Simulation summary

According to r²SCAN+rVV10, a single Au adatom on bare rutile TiO2(110) (remark: depends on the slab's thickness) has a nearest-neighbor O distance at the lowest-energy site of 2.25 angstrom, a perpendicular height over the clean surface's highest atom, in the most favorable site of 1.15 angstrom, a net Bader charge at the lowest-energy adsorption site of 0.04 e and a Hirshfeld spin moment (absolute value) of the adsorbed atom at its global-minimum adsorption site of 0.68 μB.